Simulation summary

## TiRh (space group P4/mmm)
r²SCAN+rVV10 results
density: 8.57 g/cm³
energy above competing phases: 20 meV/atom
cohesive energy: 6.13 eV/atom
states at Fermi level: 1.11 per eV per atom
experimental value: TiRh (phase not stated): density = 8.31 g/cm³